Calculated properties

Sr₅CaNb₂O₈ [I4/mmm, #139]; SevenNet-l3i5 (machine-learned potential) (remark: doubtful: the cell and its end members may not have kept one structure); Ca₃NbO₄–Sr₃NbO₄ mixing energy (Pm3̄m endmembers as reference) 9.083 meV per atom
Sr₃Ca₃Nb₂O₈ [Fmmm, #69]; DFT (PBEsol); Ca₃NbO₄–Sr₃NbO₄ mixing energy (Pm3̄m endmembers as reference) 28.54 meV per atom
SrCa5Nb2O8 [I4/mmm]; DFT (r2SCAN); Ca₃NbO₄–Sr₃NbO₄ mixing energy (Pm3̄m endmembers as reference) 11.91 meV per atom